Task: estimate the DFT-PBEsol result for a tin-on-mercury substitution in wurtz-stannite HgCu₂SiS₄ (1 in every 4 substituted).
Answer: substitution energy 0.10 eV

Q: What does MS2 give for a neutral As-on-B antisite (site 3 of 4) in B3P2As [Pmm2] (24-atom cell, from the pure elements) (remark: doubtful: it includes the strain energy of another functional's geometry)?
A: The formation energy is 4.35 eV.

Task: estimate the DFT-r2SCAN result for a neutral F vacancy in NaSnGaF6 [P312] (27-atom cell, from the pure elements).
Answer: formation energy 5.48 eV

Task: estimate the DFT-PBEsol result for Ti6VRh5 [Cmmm].
Answer: lowest optical phonon at the zone centre (negative if imaginary) 117.4 cm⁻¹

Q: What does DSH give for a neutral hydrogen interstitial in Cs₃SO₄F [P4̄3m, no. 215] (36 atoms per supercell) (remark: doubtful: differences from other cells or methods may come from unequal k-meshes, smearings or other settings)?
A: The largest spin moment on one atom is 0.804 μB.

Task: estimate the PBEsol+DMFT result for ScFe8Al3 [P3m1].
Answer: largest lasting moment of a d shell in the paramagnet 1.226 μB and largest instantaneous moment of a d shell 2.106 μB

Task: estimate the DFT-r2SCAN result for a platinum-on-palladium substitution in Al₂Pd [Fm3̄m, no. 225] (with 12.5% platinum).
Answer: lattice constant a 5.903 Å, mean distance from the doped site to its 8 nearest neighbours 2.551 Å and change in volume per atom 0.033 %

Q: What does MACE-MPA-0 (machine-learned potential) give for SnCa₄GeTe₆ [C2/m, no. 12]?
A: The formation energy is -1.15 eV per atom.